[DFT-r2SCAN] Cr2Na2Se6U (C2/m, #12): mean electron mass = 1.10 electron masses
[DFT-r2SCAN] K3Na2O6Os (C2/m, #12): mean electron mass = 3.00 electron masses
[DFT-r2SCAN] Rb3PbIn3O8 (R-3m): mean electron mass = 0.39 electron masses
[r2SCAN+U] Fe3NiO24P6Sb2 (R3, #146): mean electron mass = 8.00 electron masses